Computed values

According to SevenNet-l3i5 (machine-learned potential), Mg1 Ni4 Si3 Y2 (P-4m2, No. 115) (under biaxial strain of +1% in the (110) plane) has a cell volume per atom of 15.7 Å3/atom.
According to PBEsol, Co1 Fe2 Ni1 (I4/mmm, No. 139) has a cell volume per atom of 10.8 Å3/atom.
According to PBEsol, Be4CdTe5 (I-4m2) has a cell volume per atom of 24.3 Å3/atom.
According to r2SCAN, In3AlGaP2As3 (Pm) (-1.6% uniaxial strain along [001]) has a cell volume per atom of 24.9 Å3/atom.